Computed values

Al4 As4 Ga1 Sb1 [I-4m2] by PET-MAD-S 1.6 (machine-learned potential) => bulk modulus K 63 GPa